Simulation summary

| formula | case | method | remark | result |
|---|---|---|---|---|
| GaF₃(01-12) (6-fold coordinated site) | reaction Ga(Me2amd)* + 2 F* → Ga vacancy + GaF2(Me2amd)(g) (Me2amd = N,N'-dimethylacetamidinate) at a top Ga atom (originally bonded to 6 F), 2.01 nm² surface cell | rev-vdW-DF2//r2SCAN+rVV10 | not checked against measurements | desorption energy (E_des) of the etch product 4.37 eV |
| interstitial O atom in the vicinity of the a-HfO₂/a-Al₂O₃ interface | 3.1 Å from interface 1 in a-HfO₂, coordinated by 2 Hf and 1 O in the +2 charge state and by 3 Hf in the -2 charge state | r2SCAN meta-GGA | one site in one model; a metastable level in HSE06; the glass itself may hold the carrier; includes a wider rearrangement of the stack; the defect moves or rebonds away from this site; not converged with the cell's size; the same calculation in HSE06 missed its lab check | trap energy ET − EV for the 0/-1 transition, with respect to the a-HfO₂ valence band 0.82 eV; trap energy ET − EV for the -1/-2 transition, with respect to the a-HfO₂ valence band 0.53 eV |
| Ru segregated at the Σ9 (114)[1-10] symmetric tilt grain boundary in fcc Ir | solute swapped for an Ir atom 1.7 Å from the plane of the boundary, one per 1.25 nm² of boundary area | r2SCAN meta-GGA | this method missed its lab check | E_seg relative to a substitutional site in bulk Ir (negative if bound) 0.01 eV |
| Si_Al point defect close to the interface of amorphous Al₂O₃ on amorphous InGaZnO₄ | 0.5 Å into the amorphous Al2O3 from interface 2, at a site bonded to 4 O, Fermi level at the VBM of amorphous InGaZnO4, against Si and fcc Al | r2SCAN meta-GGA | one site in one model; not checked against measurements | ΔHf (q = +1) -1.22 eV |